According to PBEsol on r2SCAN+rVV10 geometries, t-ZrO2(100) (space group P42/nmc) between Ti-terminated TiN(111) electrodes in short circuit (8 cation planes thick, clamped to the polar phase's lattice, pseudocubic indices, fourfold axis in the plane along the polar phase's long axis, rock-salt TiN strained to fit the film, abrupt single-domain model) (remark: not checked against measurements; a band edge is near the Fermi level in r2SCAN+rVV10, so carriers may spill into the film) has a part of the energy relative to the polar capacitor that comes from the two interfaces and the field of -0.30 J/m².